Computed values

Mg3IrO5 in P-1 by DFT (r2SCAN) -> formation energy -2.21 eV per atom